{"formula": "(001)-oriented polar orthorhombic Hf₀.₅Zr₀.₅O₂ (space group Pca2_1) between short-circuited titanium-terminated TiN(111) electrodes", "case": "8 cation planes thick, ordered alloy, rock-salt TiN strained to fit the film, abrupt single-domain model, polarization counted from cubic fluorite, with 1/2 O removed and 1/2 F added for each outermost cation at its top interface, polarized away from the top interface", "xc": "r2SCAN+rVV10", "remark": "not checked against measurements; the film became distorted at an interface; the reference film became distorted at an interface", "ΔΦBn (top interface, vs. stoichiometric interface) [eV]": 0.00}
{"formula": "(001)-oriented polar orthorhombic HfO₂ (space group Pca2_1) between short-circuited titanium-terminated TiN(111) electrodes", "case": "8 cation planes thick, rock-salt TiN strained to fit the film, abrupt single-domain model, polarization counted from cubic fluorite, with 1/2 O removed and 1/2 N added for each outermost cation at its top interface, polarized away from the top interface", "xc": "LDA on r2SCAN+rVV10 geometries", "remark": "not checked against measurements", "ΔΦBn (top interface, vs. stoichiometric interface) [eV]": 0.40}
{"formula": "shorted FeCAP made of (111)-oriented Pca21 ZrO₂ and Ru(0001) electrodes", "case": "6 cation planes thick, hcp Ru strained to fit the film, abrupt single-domain model, polarization counted from cubic fluorite, with 1 O removed for each outermost cation at its top interface, polarized away from the top interface", "xc": "PBEsol on r2SCAN+rVV10 geometries", "remark": "not checked against measurements", "ΔΦBn (top interface, vs. stoichiometric interface) [eV]": -0.20}
{"formula": "a shorted capacitor of polar (Pca21) Hf0.5Zr0.5O2 (001) between RuAl(110) electrodes", "case": "8 cation planes thick, ordered alloy, CsCl-type RuAl strained to fit the film, abrupt single-domain model, polarization counted from cubic fluorite, with 1 O added for each outermost cation at its top interface, polarized away from the top interface", "xc": "RPBE on r2SCAN+rVV10 geometries", "remark": "not checked against measurements; an electrode reconstructed", "ΔΦBn (top interface, vs. stoichiometric interface) [eV]": 0.05}